DFT results

| Formula | Symmetry | Theory | Theoretical band gap [eV] |
|---|---|---|---|
| Ce2UTaN4 | #10 | HSE06 | 0.00 |
| Ti3In5 | #47 | r2SCAN | 0.00 |